Calculated properties

W(NtBu)2(NMe2)2 adsorbed on α-quartz SiO2(0001) with 9.7 geminal silanols per nm², molecular adsorbate, areal density 0.70 nm⁻² by r2SCAN+rVV10 (remark: at best metastable, as a reacted form is lower in r2SCAN+rVV10) -> E$_{def}$(surface) 0.31 eV, adsorbate strain energy (distortion/interaction analysis) 0.17 eV, ΔE$_{int}$ of the deformed adsorbate and slab -1.34 eV, dispersion component of the adsorption energy from the nonlocal correlation functional -0.62 eV
WF6 adsorbed on Si0.5Ge0.5(100)-(2×1), with one Cl on each dimer atom, coverage 0.82 per nm², intact by r2SCAN+rVV10 (remark: one random arrangement of the alloy) -> E$_{def}$(surface) 0.05 eV, adsorbate strain energy (distortion/interaction analysis) 0.00 eV, ΔE$_{int}$ of the deformed adsorbate and slab -0.33 eV, dispersion component of the adsorption energy from the nonlocal correlation functional -0.26 eV
octafluorocyclobutane adsorbed on fluorinated monoclinic HfO2(-111), with 18.3 F per nm², molecular adsorbate, areal density 0.76 nm⁻² by r2SCAN+rVV10 (remark: the surface is metastable, as it has a lower form) -> E$_{def}$(surface) 0.04 eV, adsorbate strain energy (distortion/interaction analysis) 0.02 eV, ΔE$_{int}$ of the deformed adsorbate and slab -0.56 eV, dispersion component of the adsorption energy from the nonlocal correlation functional -0.35 eV
SiHCl$_3$ over Ir(111) partly covered by a (2×2) O adlayer of one-quarter monolayer in fcc threefold hollows, molecular adsorbate, areal density 0.98 nm⁻² by r2SCAN+rVV10 (remark: partly dissociated, with a bond stretched by over 18%; at best metastable, as a reacted form is lower in r2SCAN+rVV10) -> E$_{def}$(surface) 0.39 eV, adsorbate strain energy (distortion/interaction analysis) 3.51 eV, ΔE$_{int}$ of the deformed adsorbate and slab -5.13 eV, dispersion component of the adsorption energy from the nonlocal correlation functional -0.71 eV, ZPE change on adsorption 0.01 eV, highest harmonic vibrational frequency of the adsorbate 2274 cm-1
CF3 adsorbed on TiN(111), with a full layer of NH in the places of the next N, coverage 1.08 per nm², intact by r2SCAN+rVV10 (remark: an idealized termination; a bond of the surface opens) -> E$_{def}$(surface) 1.75 eV, adsorbate strain energy (distortion/interaction analysis) 0.69 eV, ΔE$_{int}$ of the deformed adsorbate and slab -4.86 eV, dispersion component of the adsorption energy from the nonlocal correlation functional -0.28 eV, ZPE change on adsorption 0.06 eV, highest harmonic vibrational frequency of the adsorbate 1253 cm-1
HI on an a-Al$_2$O$_3$ surface with an OH density of 7.2 nm⁻², molecular adsorbate, areal density 0.90 nm⁻² by r2SCAN+rVV10 (remark: one small patch, and a learned potential made the glass; the surface is metastable, as it has a lower form; at best metastable, as a reacted form is lower in r2SCAN+rVV10) -> E$_{def}$(surface) 0.05 eV, adsorbate strain energy (distortion/interaction analysis) 0.02 eV, ΔE$_{int}$ of the deformed adsorbate and slab -0.54 eV, dispersion component of the adsorption energy from the nonlocal correlation functional -0.18 eV, ZPE change on adsorption 0.04 eV, highest harmonic vibrational frequency of the adsorbate 1819 cm-1
atomic Cl on mono-H-terminated Si(111), surface coverage 0.87 /nm² by r2SCAN+rVV10 (remark: a bond of the surface opens) -> E$_{def}$(surface) 1.84 eV, ΔE$_{int}$ of the deformed adsorbate and slab -3.42 eV, dispersion component of the adsorption energy from the nonlocal correlation functional -0.12 eV, ZPE change on adsorption 0.03 eV, highest harmonic vibrational frequency of the adsorbate 445 cm-1
Ta(NtBu)(NEt2)3 adsorbed on bare Ru(0001), molecular adsorbate, areal density 0.63 nm⁻² by r2SCAN+rVV10 -> E$_{def}$(surface) 0.47 eV, adsorbate strain energy (distortion/interaction analysis) 5.97 eV, ΔE$_{int}$ of the deformed adsorbate and slab -9.96 eV, dispersion component of the adsorption energy from the nonlocal correlation functional -2.23 eV
benzene adsorbed on bare anatase TiO2(101), molecular adsorbate, areal density 0.86 nm⁻² by r2SCAN+rVV10 -> E$_{def}$(surface) 0.06 eV, adsorbate strain energy (distortion/interaction analysis) 0.01 eV, ΔE$_{int}$ of the deformed adsorbate and slab -0.68 eV, dispersion component of the adsorption energy from the nonlocal correlation functional -0.33 eV